Calculations on the transition state of the gas-phase protolysis Al(CH3)3 + CH3CH2OH → Al(CH3CH2O)(CH3)2 + CH4 (singlet path) with ωB97X-D3(BJ) yield a forming H–C bond length of 1.48 angstrom and a H–C Mayer bond order (forming bond) of 0.38.